{"compound": "HfZrO4", "space_group": "I-4m2, #119", "system": "under 10 GPa pressure", "method": "DFT (PBEsol)", "remark": "without LO-TO splitting", "highest zone-center phonon [cm-1]": 687}
{"compound": "Zr2C", "space_group": "P-3m1", "method": "r2SCAN-L", "density of states within about 0.2 eV of the Fermi level [states/eV per atom]": 0.672}
{"compound": "Ca2PtGaO6", "space_group": "R-3, #148", "method": "hybrid DFT (HSE06)", "computed band gap [eV]": 0.0}
{"compound": "LaAgInGa2", "space_group": "C2, #5", "method": "SevenNet-0 (machine-learned potential)", "volume [Å³/atom]": 23}
{"compound": "Hg4STe3", "space_group": "R3m", "method": "hybrid DFT (HSE06)", "volume [Å³/atom]": 33}
{"compound": "ZrTiAg", "space_group": "P4/mmm, #123", "method": "hybrid DFT (HSE06)", "lowest optical phonon at the zone centre (negative if imaginary) [cm⁻¹]": 83.62}
{"compound": "1T-SnSe2", "space_group": "P-3m1, #164", "system": "(0001) biaxial strain, ε = +3%", "method": "LDA+SOC", "remark": "doubtful: the gap is so narrow that the bands may be crossed or inverted", "computed band gap [eV]": 0.1, "experiment": "unstrained SnSe2 (P-3m1): band gap = 1.05 eV (approximate value)"}
{"compound": "Ni2AuCu3", "space_group": "P4/mmm", "method": "DFT (PBEsol)", "bulk modulus [GPa]": 188}